DFT results

- BaPbF4 [P4/mmm]: r²SCAN average QTAIM charge of Ba 1.72 e, average QTAIM charge of Pb 1.62 e, average QTAIM charge of F -0.83 e
- Zr5BiAs2 [I4/mcm]: r²SCAN average QTAIM charge of Zr 1.03 e, average QTAIM charge of Bi -1.69 e, average QTAIM charge of As -1.73 e
- calcium manganese silicide CaMnSi [P4/nmm]: r²SCAN average QTAIM charge of Ca 1.35 e, average QTAIM charge of Mn 0.38 e, average QTAIM charge of Si -1.74 e
- zirconium nickel aluminum antimonide Zr2Ni4AlSb [P-3m1]: r²SCAN average QTAIM charge of Zr 1.63 e, average QTAIM charge of Ni -1.12 e, average QTAIM charge of Al 1.52 e, average QTAIM charge of Sb -0.31 e
- Ba-Ni-Ag-Au compound Ba8NiAgAu2 [P2/m]: r²SCAN average QTAIM charge of Ba 0.88 e, average QTAIM charge of Ni -1.81 e, average QTAIM charge of Ag -1.65 e, average QTAIM charge of Au -1.80 e
- bismuth copper sulfide BiCuS2 [R-3m]: r2SCAN+rVV10 average QTAIM charge of Bi 1.41 e, average QTAIM charge of Cu 0.44 e, average QTAIM charge of S -0.93 e
- LiNpSbS4 [Imma]: r2SCAN+rVV10 average QTAIM charge of Li 0.90 e, average QTAIM charge of Np 2.03 e, average QTAIM charge of Sb 1.32 e, average QTAIM charge of S -1.06 e
- calcium lanthanum palladium antimonide CaLa2Pd4Sb3 [P-4m2]: r²SCAN average QTAIM charge of Ca 1.31 e, average QTAIM charge of La 1.58 e, average QTAIM charge of Pd -0.81 e, average QTAIM charge of Sb -0.40 e
- potassium erbium bismuth telluride K2ErBiTe4 [P2/m]: r2SCAN+rVV10 average QTAIM charge of K 0.79 e, average QTAIM charge of Er 1.81 e, average QTAIM charge of Bi 0.91 e, average QTAIM charge of Te -1.08 e
- Fe-Co compound FeCo2 [C2/m]: r²SCAN average QTAIM charge of Fe 0.20 e, average QTAIM charge of Co -0.10 e
- KGdCoO3 [Cmcm]: r2SCAN+U average QTAIM charge of K 0.85 e, average QTAIM charge of Gd 2.08 e, average QTAIM charge of Co 1.16 e, average QTAIM charge of O -1.36 e
- Tl6OsF12 [P-1]: r²SCAN average QTAIM charge of Tl 1.03 e, average QTAIM charge of Os 2.38 e, average QTAIM charge of F -0.71 e
- Cu-Ga compound CuGa [P6/mmm]: r²SCAN average QTAIM charge of Cu -0.23 e, average QTAIM charge of Ga 0.23 e
- Sc-Zn-Ga compound Sc5Zn4Ga [P4/mmm]: r²SCAN average QTAIM charge of Sc 1.43 e, average QTAIM charge of Zn -1.42 e, average QTAIM charge of Ga -1.50 e
- cesium indium neptunium bromide CsInNpBr6 [P312]: r2SCAN+U average QTAIM charge of Cs 0.89 e, average QTAIM charge of In 0.78 e, average QTAIM charge of Np 2.17 e, average QTAIM charge of Br -0.64 e
- barium vanadium fluoride Ba2V3F10 [C2/m]: r2SCAN+U average QTAIM charge of Ba 1.74 e, average QTAIM charge of V 1.61 e, average QTAIM charge of F -0.83 e
- Cs6SCl2 [Pnnm]: r2SCAN+rVV10 average QTAIM charge of Cs 0.55 e, average QTAIM charge of S -1.51 e, average QTAIM charge of Cl -0.90 e
- Ti-Nb-Mo compound TiNb4Mo [P-3m1]: r²SCAN average QTAIM charge of Ti 1.01 e, average QTAIM charge of Nb -0.03 e, average QTAIM charge of Mo -0.91 e
- Y-Pd-Cu-Al compound Y2Pd3CuAl4 [P-4m2]: r²SCAN average QTAIM charge of Y 1.76 e, average QTAIM charge of Pd -2.67 e, average QTAIM charge of Cu -1.26 e, average QTAIM charge of Al 1.44 e
- Sr2ZrIrO6 [P21/c]: r²SCAN average QTAIM charge of Sr 1.63 e, average QTAIM charge of Zr 2.58 e, average QTAIM charge of Ir 1.80 e, average QTAIM charge of O -1.27 e
- NaYbSe2 [R-3m]: r²SCAN average QTAIM charge of Na 0.86 e, average QTAIM charge of Yb 1.77 e, average QTAIM charge of Se -1.32 e
- Sc-Ti-Co compound ScTiCo [P-62m]: r²SCAN average QTAIM charge of Sc 1.43 e, average QTAIM charge of Ti 0.89 e, average QTAIM charge of Co -2.32 e
- Mg-Pd-Sn compound Mg2Pd4Sn3 [C2/m]: r²SCAN average QTAIM charge of Mg 1.61 e, average QTAIM charge of Pd -1.02 e, average QTAIM charge of Sn 0.29 e
- YPdAgSi2 [I-4m2]: r²SCAN average QTAIM charge of Y 1.75 e, average QTAIM charge of Pd -0.77 e, average QTAIM charge of Ag -0.42 e, average QTAIM charge of Si -0.28 e